Simulation summary

- SrMnP2 (P4/nmm): DFT-PBEsol (remark: not the ground state) enthalpy of formation -0.72 eV per atom
- ordered InSe0.125S0.125Te0.75 (No. 35): DFT (r2SCAN) (remark: doubtful: it includes the strain energy of another functional's geometry) enthalpy of formation -0.41 eV per atom
- ordered Ta0.4Nb0.6C (No. 187): PET-MAD-S 1.6 (machine-learned potential) enthalpy of formation -0.33 eV per atom
- InSc4YN6 (No. 12): DFT (LDA) (remark: doubtful: it includes the strain energy of another functional's geometry) enthalpy of formation -1.83 eV per atom
- SnTiCaSrO6 (No. 82): DFT-PBEsol (remark: doubtful: it includes the strain energy of another functional's geometry) enthalpy of formation -2.75 eV per atom
- NbNi3P2 (Pm): DFT-PBE enthalpy of formation -0.66 eV per atom
- BiInAu4 (No. 146): DFT (r2SCAN) enthalpy of formation -0.04 eV per atom
- V2Si3C5 (No. 156): MACE-MPA-0 (machine-learned potential) enthalpy of formation -0.06 eV per atom
- ordered Ga0.5In0.5N (No. 6): DFT-PBE (remark: doubtful: it includes the strain energy of another functional's geometry) enthalpy of formation 0.23 eV per atom
- anatase-type ZrO2 (I41/amd): SevenNet-0 (machine-learned potential) enthalpy of formation -3.36 eV per atom [measured: ZrO2 (phase not stated): formation enthalpy = -1097.5 kJ/mol (298 K)]
- Sn4PbS5 (No. 139): DFT-PBE enthalpy of formation -0.44 eV per atom
- ZnAu3 (No. 166): MS2 (remark: doubtful: it includes the strain energy of another functional's geometry) enthalpy of formation -0.09 eV per atom
- ordered Cs0.5Li0.5TaO3 (No. 225): DFT-PBEsol enthalpy of formation -2.55 eV per atom
- HgCd5S6 (No. 164): DFT-PBE (remark: doubtful: it includes the strain energy of another functional's geometry) enthalpy of formation -0.42 eV per atom
- NbY (No. 187): DFT-PBEsol enthalpy of formation 0.49 eV per atom
- α-gallia: revTPSS (remark: doubtful: it includes the strain energy of another functional's geometry) enthalpy of formation -1.90 eV per atom [measured: Ga2O3 (β, monoclinic, C2/m): formation enthalpy = -1089.1 kJ/mol]